Computed values

HSE06 gives MgHg2ZnSe4 (space group I-4) a calculated least direct gap of 1.35 eV and a calculated band gap with spin-orbit coupling of 1.24 eV.